Formula & System & Method & Remark & Result \\
\hline
amorphous InGaO_x (In/Ga = 2/1) & O atom (of those within 4 Å) whose 1s level changes most at an O vacancy holding one H (charge +1) & HSE06 ΔSCF on r2SCAN geometries & not checked against measurements; a learned potential made the glass; some sites include a lasting rearrangement of the glass & O 1s ΔBE spread (1σ over 5 sites) 0.45 eV \\
melt-quenched amorphous InGaZnO4 (quench rate 3 K/ps) & O atom (of those within 4 Å) whose 1s level changes most at an O vacancy holding one H (charge +1) & HSE06 ΔSCF on r2SCAN geometries & not checked against measurements; a learned potential made the glass; some sites include a lasting rearrangement of the glass & O 1s ΔBE spread (1σ over 21 sites) 0.50 eV \\
amorphous Ga2O3 & hydroxyl's O at interstitial H (charge -1; with two electrons trapped on metals) & HSE06 ΔSCF on r2SCAN geometries & a learned potential made the glass; most sites include a lasting rearrangement of the glass; most sites are probably less stable than at charge +1 & O 1s ΔBE spread (1σ over 16 sites) 0.58 eV \\
In-Ga-Zn oxide (amorphous, 1:3:2 metal atomic ratio) & O atom (of those within 4 Å) whose 1s level changes most at interstitial H (charge -1) & HSE06 ΔSCF on r2SCAN geometries & not checked against measurements; a learned potential made the glass; some sites aren't minima in HSE06; some sites include a lasting rearrangement of the glass; most sites probably have a lower form & O 1s ΔBE spread (1σ over 20 sites) 0.41 eV \\
amorphous GaZnO_x (Ga/Zn = 1/1) & hydroxyl's O at interstitial H (charge -1; with two electrons trapped on metals) & HSE06 ΔSCF on r2SCAN geometries & a learned potential made the glass; some sites may ionize in a larger cell; most sites include a lasting rearrangement of the glass; most sites are probably less stable than at charge +1 & O 1s ΔBE spread (1σ over 8 sites) 0.30 eV \\
In-Ga-Zn oxide (amorphous, 1:4:1 metal atomic ratio) & O atom (of those within 4 Å) whose 1s level changes most at an O vacancy holding one H (charge +1) & HSE06 ΔSCF on r2SCAN geometries & not checked against measurements; a learned potential made the glass; some sites include a lasting rearrangement of the glass & O 1s ΔBE spread (1σ over 6 sites) 0.46 eV \\
amorphous InGaO_x (In/Ga = 1/1) & hydroxyl's O at interstitial H (charge +1) & r2SCAN ΔSCF & a learned potential made the glass; some sites include a lasting rearrangement of the glass & O 1s ΔBE spread (1σ over 16 sites) 0.39 eV \\
amorphous GaZnO_x (Ga/Zn = 5/1) & O atom (of those within 4 Å) whose 1s level changes most at an O vacancy holding one H (charge +1) & r2SCAN ΔSCF & not checked against measurements; a learned potential made the glass; some sites include a lasting rearrangement of the glass & O 1s ΔBE spread (1σ over 6 sites) 0.66 eV \\
amorphous InZnO_x (In/Zn = 5/1) & O atom (of those within 4 Å) whose 1s level changes most at an O vacancy holding one H (charge +1) & LAK ΔSCF on r2SCAN geometries & not checked against measurements; a learned potential made the glass & O 1s ΔBE spread (1σ over 6 sites) 0.33 eV \\
amorphous InGaO_x (In/Ga = 3/1) & O atom (of those within 4 Å) whose 1s level changes most at an O vacancy holding one H (charge +1) & r2SCAN ΔSCF & not checked against measurements; a learned potential made the glass; some sites include a lasting rearrangement of the glass & O 1s ΔBE spread (1σ over 12 sites) 0.33 eV \\
In-Ga-Zn oxide (amorphous, 10:1:1 metal atomic ratio) & O atom (of those within 4 Å) whose 1s level changes most at an O vacancy holding one H (charge +1) & HSE06 ΔSCF on r2SCAN geometries & not checked against measurements; a learned potential made the glass & O 1s ΔBE spread (1σ over 12 sites) 0.35 eV \\
amorphous In-Ga-Zn oxide (In:Ga:Zn = 1:3:6) & hydroxyl's O at an O vacancy holding two H (charge +2) & HSE06 ΔSCF on r2SCAN geometries & a learned potential made the glass; some sites aren't minima in HSE06; some sites include a lasting rearrangement of the glass & O 1s ΔBE spread (1σ over 4 sites) 0.42 eV \\
amorphous In-Ga-Zn oxide (In:Ga:Zn = 3:2:1) & O atom (of those within 4 Å) whose 1s level changes most at an O vacancy holding one H (charge +1) & r2SCAN ΔSCF & not checked against measurements; a learned potential made the glass; some sites include a lasting rearrangement of the glass & O 1s ΔBE spread (1σ over 6 sites) 0.65 eV \\
amorphous InZnO_x (In/Zn = 2/1) & hydroxyl's O at interstitial H (charge +1) & r2SCAN ΔSCF & a learned potential made the glass; some sites include a lasting rearrangement of the glass & O 1s ΔBE spread (1σ over 8 sites) 0.40 eV \\
amorphous-phase In2O3 & O atom (of those within 4 Å) whose 1s level changes most at an O vacancy (charge +2) & LAK ΔSCF on r2SCAN geometries & not checked against measurements; a learned potential made the glass; some sites aren't minima in HSE06; some sites include a lasting rearrangement of the glass & O 1s ΔBE spread (1σ over 16 sites) 0.43 eV \\
amorphous In-Ga-Zn oxide (In:Ga:Zn = 1:1:2) & O atom (of those within 4 Å) whose 1s level changes most at an O vacancy holding one H (charge -1; with two electrons trapped on metals) & r2SCAN ΔSCF & not checked against measurements; a learned potential made the glass; most sites may ionize in a larger cell; most sites include a lasting rearrangement of the glass; most sites are probably less stable than at charge +1 & O 1s ΔBE spread (1σ over 13 sites) 0.64 eV \\